LAK on r2SCAN geometries gives a Zn atom (bonded to 4 O at 1.90 to 2.17 Å) in amorphous phase of InGaZnO4 (270 K/ps quench) (defect-free, quenched sample 7) (remark: such values missed their lab check; a learned potential made the glass) a ⁶⁷Zn NQCC (C_Q) of 31.7 MHz.